With r²SCAN, we obtain for tetragonal Ba3LaAg4 in P4/mmm, No. 123 a mean Bader basin volume (Ba) of 30.1 Å³, a mean Bader basin volume (La) of 25.1 Å³ and a mean Bader basin volume (Ag) of 35.7 Å³. With r²SCAN, we obtain for monoclinic La2NiGe2 in C2/m, No. 12 a mean Bader basin volume (La) of 23.5 Å³, a mean Bader basin volume (Ni) of 18.5 Å³ and a mean Bader basin volume (Ge) of 25.7 Å³. Calculations on monoclinic EuTc(PO4)2 in C2/m, No. 12 with r²SCAN yield a mean Bader basin volume (Eu) of 17.9 Å³, a mean Bader basin volume (Tc) of 10.9 Å³, a mean Bader basin volume (P) of 2.8 Å³ and a mean Bader basin volume (O) of 14.7 Å³. Calculations on monoclinic Ca2Pd2Sn in C2/c, No. 15 with r²SCAN yield a mean Bader basin volume (Ca) of 14.6 Å³, a mean Bader basin volume (Pd) of 27.2 Å³ and a mean Bader basin volume (Sn) of 30.6 Å³. With r2SCAN+U, we obtain for triclinic MgNb4VO12 in P1, No. 1 a mean Bader basin volume (Mg) of 4.8 Å³, a mean Bader basin volume (Nb) of 9.2 Å³, a mean Bader basin volume (V) of 9.3 Å³ and a mean Bader basin volume (O) of 14.0 Å³. With r²SCAN, we obtain for monoclinic Mg3Al8 in C2/m, No. 12 a mean Bader basin volume (Mg) of 6.1 Å³ and a mean Bader basin volume (Al) of 21.8 Å³. With r2SCAN+U+rVV10, we obtain for monoclinic RbTiVBr6 in C2/c, No. 15 a mean Bader basin volume (Rb) of 29.2 Å³, a mean Bader basin volume (Ti) of 10.4 Å³, a mean Bader basin volume (V) of 12.2 Å³ and a mean Bader basin volume (Br) of 37.7 Å³. With r²SCAN, we obtain for tetragonal VPt6In in P4/mmm, No. 123 a mean Bader basin volume (V) of 9.0 Å³, a mean Bader basin volume (Pt) of 17.0 Å³ and a mean Bader basin volume (In) of 12.9 Å³. Calculations on monoclinic La4PNTe2 in P2/m, No. 10 with r2SCAN+rVV10 yield a mean Bader basin volume (La) of 23.1 Å³, a mean Bader basin volume (P) of 30.9 Å³, a mean Bader basin volume (N) of 19.9 Å³ and a mean Bader basin volume (Te) of 40.0 Å³. Calculations on orthorhombic Sc2CuZn5 in Cmcm, No. 63 with r²SCAN yield a mean Bader basin volume (Sc) of 12.3 Å³, a mean Bader basin volume (Cu) of 21.2 Å³ and a mean Bader basin volume (Zn) of 17.2 Å³. Calculations on C14H12O4S in Cc with r2SCAN+rVV10 yield a mean Bader basin volume (C) of 10.4 Å³, a mean Bader basin volume (H) of 6.3 Å³, a mean Bader basin volume (O) of 16.5 Å³ and a mean Bader basin volume (S) of 5.6 Å³. Calculations on orthorhombic Nb3PdC in Cmcm, No. 63 with r²SCAN yield a mean Bader basin volume (Nb) of 14.5 Å³, a mean Bader basin volume (Pd) of 20.9 Å³ and a mean Bader basin volume (C) of 11.4 Å³. Calculations on Cu2ZnF8 in P4/mcc with r²SCAN yield a mean Bader basin volume (Zn) of 8.3 Å³, a mean Bader basin volume (Cu) of 8.8 Å³ and a mean Bader basin volume (F) of 12.6 Å³. Calculations on Ca2PdCu4Ga3 in P-4m2 with r²SCAN yield a mean Bader basin volume (Ca) of 13.7 Å³, a mean Bader basin volume (Pd) of 21.3 Å³, a mean Bader basin volume (Cu) of 17.1 Å³ and a mean Bader basin volume (Ga) of 18.7 Å³. With r²SCAN, we obtain for NbW3Mo2 in Imma a mean Bader basin volume (Nb) of 14.1 Å³, a mean Bader basin volume (W) of 16.9 Å³ and a mean Bader basin volume (Mo) of 16.0 Å³. Calculations on orthorhombic Zr2CuAs in Amm2, No. 38 with r²SCAN yield a mean Bader basin volume (Zr) of 15.9 Å³, a mean Bader basin volume (Cu) of 17.9 Å³ and a mean Bader basin volume (As) of 22.5 Å³.